{"compound": "dissociation of cyclo[C(CCH)CCHCHCHCH]* into cyclo[C(C)CCHCHCHCH]* and CH* on Ru(101̄5)", "method": "optB88-vdW//rev-vdW-DF2", "remark": "not checked against measurements", "surface reaction energy ΔE, each adsorbate in its own cell [eV]": -0.20}
{"compound": "splitting of an adsorbed CF species into atomic C and atomic F, both adsorbed on Mo(110)", "method": "optB88-vdW//rev-vdW-DF2", "remark": "not checked against measurements", "surface reaction energy ΔE, each adsorbate in its own cell [eV]": -1.52}